According to optB88-vdW, TaWS2Te2 [Cm] (remark: doubtful: it includes the strain energy of another functional's geometry) has a formation energy of -0.6 eV per atom.
According to PBE, PtNi₅Si₃ [Amm2] has a formation energy of -0.5 eV per atom.
At the SevenNet-l3i5 (machine-learned potential) level, SrLaSn₂O₆ [R32] shows a formation energy of -2.3 eV per atom.
At the PBE level, Mg₄SSe₃ [Cm] (Cm-type order, 46% pairs of dissimilar atoms) (remark: doubtful: it includes the strain energy of another functional's geometry) shows a formation energy of -1.3 eV per atom.
According to rev-vdW-DF2, HfTi₇Si₈ [Pm] (remark: doubtful: it includes the strain energy of another functional's geometry) has a formation energy of -0.8 eV per atom.
According to rev-vdW-DF2, PtPbCSn [P3m1] has a formation energy of 0.6 eV per atom.
According to PBEsol, Sn4SSe2Te [C2/m] has a formation energy of -0.4 eV per atom.
At the r2SCAN level, Hf₂Zr₂NbN₅ [Cm] (remark: doubtful: it includes the strain energy of another functional's geometry) shows a formation energy of -1.8 eV per atom.